Task: estimate the PBEsol on r2SCAN+rVV10 geometries result for a free-standing (001) film of 2 cation layers cut from tetragonal (P42/nmc) HfO2 (indexed on a 3.6 × 3.6 × 5.2 Å cell, with 2 H2O taken up on each face per 25 Å² cell) (remark: not checked against measurements; it may have no barrier to the lower form; only metastable).
Answer: E − E_ref (ref.: bulk monoclinic P21/c with isolated H2O at 0 K) 49.4 meV per cation

Task: estimate the RPBE//r2SCAN+rVV10 result for the etch step (*NH)(*O)SiF2 + HF(g) + HF(g) → (*NH)SiF3 + *OH + HF(g) (HF breaking the Si-O back bond, with a second HF as the proton's relay; once the site has reacted with 1 HF) on amorphous Si2N2O surface with 1.7 NH2/nm², 3.4 OH/nm² and 3.4 NH/nm² (at the Si that starts bonded to F at 1.58, F at 1.60, O at 1.62 and N at 1.68 Å, whose 1.62 Å bond breaks, 1.18 nm² cell) (remark: r2SCAN+rVV10 missed its lab check on barriers; a higher saddle may lie on the way; its edge-sharing tetrahedra may be unusually reactive; one patch of a glass that a learned potential made; one site of one small amorphous model; the saddle covers only a later part of the step; the saddle covers only part of the step; the surface is metastable, as it has a lower form).
Answer: activation energy of the reverse reaction starting from the adsorbed products 1.42 eV

Task: estimate the ωB97M-V/SMD//B3LYP-D4 with no outer waters result for aqueous [Ti(NH3)(OH)(H2O)4]²⁺ (octahedral, doublet).
Answer: HOMO energy -8.774 eV, LUMO energy (may be a diffuse state) 0.352 eV, implicit solvation energy -924.7 kJ/mol and dipole moment about the center of mass 9.42 D

Q: What does r2SCAN with half a core hole give for an O atom (neighbours Ga at 1.87 Å (which has 4 O), Ga at 1.88 Å (4 O), Zn at 1.99 Å (4 O)) in amorphous Ga-Zn oxide (Ga:Zn = 1:1) (defect-free, quenched sample 6, 1 eV broadening, energy scale calibrated to ZnO's measured peak) (remark: such values missed their lab check; a learned potential made the glass)?
A: The E_onset (O K-edge, σ = 0.25 Mb) is 532.53 eV, the absorption-weighted mean photon energy ⟨E⟩ at the O K edge from 528 to 548 eV is 539.11 eV, the X-ray absorption peak energy Ep (O K edge, 1st of 3 peaks) is 534.7 eV, the energy of the 2nd of 3 maxima in the oxygen K-edge X-ray absorption spectrum is 537.6 eV and the O K-edge XANES peak position (peak 3 of 3) is 544.1 eV.

Q: What does r2SCAN on HSE06 geometries give for Al at the Mg position neighboring a Mg vacancy in B1 MgO (charge 0, spin 1/2, about Cs symmetry) (remark: HSE06, which gave the structure, may spread the hole too far; its structure isn't quite that of the measured centre)?
A: The total spin population on the Al atoms is 0.00 electrons, the total spin population on the Mg atoms is -0.02 electrons and the total spin population on the O atoms is 1.02 electrons.

Q: What does binary-encounter-Bethe (BEB) theory on G0W0 levels//ωB97X-D3(BJ) give for gaseous Ru(PF3)3 (name: tris(trifluorophosphine)ruthenium) (remark: not checked against measurements; a ground state's spin is unsure)?
A: The ionization rate constant Kiz for Maxwellian electrons at Te = 2 eV is 6.1e-16 m³/s, the ionization rate constant Kiz for Maxwellian electrons at Te = 3 eV is 4.1e-15 m³/s, the ionization rate constant Kiz for Maxwellian electrons at Te = 5 eV is 2.5e-14 m³/s and the ionization rate constant Kiz for Maxwellian electrons at Te = 10 eV is 1.3e-13 m³/s.

Task: estimate the RPBE//r2SCAN+rVV10 result for the reaction CH3* + H* → CH4(g) (recombinative desorption) at two bonded surface atoms (In-CH3 and N-H) on otherwise clean GaN(10-10) surface (1.32 nm² cell) (remark: r2SCAN+rVV10 missed its lab check on barriers).
Answer: forward activation energy 2.61 eV and reverse reaction barrier relative to the adsorbed product state 1.12 eV

Task: estimate the r²SCAN result for an O atom (bonded to 3 Ga; 2.94 Å from the defect) at an O vacancy with one H 2.2 Å away (charge -1; as H on metal; the missing O was bonded to 2 Ga and 1 Zn; the metals nearest to the vacant site are Ga at 1.4 Å, Ga at 1.6 Å, Zn at 2.4 Å, Ga at 2.7 Å and Zn at 3.1 Å) in amorphous GaZnO_x (Ga/Zn = 5/1) (remark: not checked against measurements; a learned potential made the glass; metals trap two of the electrons; without the cell's charged background, about 0.2 eV higher per unit of positive charge; with the core hole its sign may differ).
Answer: ΔEB(O 1s, initial state) with respect to the pristine-film O average 0.15 eV and defect-induced initial-state shift in the O 1s binding energy of the same atom -0.31 eV

Task: estimate the r2SCAN+rVV10 result for the band of the Si-O stretch of OH bonded to Si (mixed with the bend of OH bonded to Si; motion of the slab's own bonds; the higher in wavenumber of 2 such; one mode per cell) at the reacting site after the step O-H* + SiMe3(OEt) → O-SiMe2(OEt)* + CH4 on amorphous SiO2 surface model (OH coverage = 4.1 nm⁻²) (1.5 nm² cell) (remark: one small patch, and a learned potential made the glass; the product may have lower forms).
Answer: mean internuclear distance r of the bonds taking part in the stretch 1.598 angstrom, longitudinal interatomic force constant (Cartesian IFC) of the bond 31.4 eV/Å² and band composition (share of the assigned motion) 64 %

Task: estimate the r2SCAN+rVV10 result for a single Br atom on free-standing monolayer 1H-WS2 with two S vacancies, one per face, as close together as possible (at the transition state for passing through) (remark: bonds of the sheet break open; new bonds form within the sheet; an electronic state is unsure).
Answer: absolute height relative to the sheet midplane 0.02 angstrom, Br Bader charge -0.50 e, magnetic moment in the PAW sphere of Br 0.03 μ_B, distance from the guest Br to the nearest W atom in the sheet 2.39 angstrom, max. atomic displacement (sheet) 1.43 angstrom and membrane deformation energy 6.54 eV

Task: estimate the DFT-LDA result for Pca2₁ HfO2 with 6.25% Gd on cation sites, compensated by vacancies on 1.56% of O sites ((111) film at 0% biaxial strain, one quasi-random Hf30Gd2O63 cell, uniform polarization reversal with the polar and spacer layers swapping roles) (remark: the same calculation in r2SCAN+rVV10 missed its lab check; real films switch at far lower fields).
Answer: intrinsic Ec from the steepest slope of the path (forward) 13.8 MV/cm and homogeneous-switching coercive field from the path's steepest slope, backward 9.8 MV/cm

Task: estimate the r2SCAN+rVV10 result for Pca2₁ HfO2 with 6.25% Ca on cation sites, compensated by vacancies on 3.12% of O sites ((111) film at 0% biaxial strain, one quasi-random Hf30Ca2O62 cell).
Answer: mean anion polar displacement (fluorite reference) 0.266 angstrom

Q: What does B3LYP-D4/C-PCM give for the second transition state in the aqueous cleavage of the Si-Si bond of Si(OH)3-SiH2SiH3 (a cluster model of silicon) by HF (3 further explicit waters, etchant at 1 mol/L, associative path; at this point: Si-Si breaks)?
A: The Si-Si bond distance (bond to the leaving group) is 3.288 angstrom and the unsigned wavenumber of the imaginary mode is 69 cm-1.

Task: estimate the HSE result for a Si atom (bonded to 1 O at 1.66 Å and 3 Si at 2.32 to 2.35 Å; 4.9 Å from the defect's centre; 1.1 Å into the Si from the interface) at interstitial H (charge -1; 0.3 Å into the Si from the interface) in a stack of SiO2 on Si(110) (remark: one small model of the interface).
Answer: IAO partial charge on Si in the ground state 0.52 e

Q: What does r²SCAN give for C at the O position neighboring Si at the Zr position in monoclinic ZrO2 (P2_1/c) (charge +3, at a 3-fold site of O, C1 symmetry, local vibrational mode: the highest of 3, mainly a stretch of O-C) (remark: its lab check passed, but had no case like this)?
A: The harm. freq. is 1253 cm-1, the harmonic vibrational wavenumber after ¹²C → ¹³C isotopic substitution of the defect's C is 1222 cm-1, the harmonic wavenumber for ²⁸Si → ³⁰Si isotopic substitution at the Si atom of the defect is 1252 cm-1 and the harmonic frequency ω with an O atom 1.33 Å away from the defect's C labeled as ¹⁸O instead of ¹⁶O is 1231 cm-1.

Task: estimate the optB88-vdW//rev-vdW-DF2 result for the CH2C(O)CHCHCHCH + O → CH2C(O)CHCHCHC + OH reaction with all species adsorbed on Pt(111) (remark: not checked against measurements).
Answer: ΔE of reaction with adsorbates at infinite separation 0.23 eV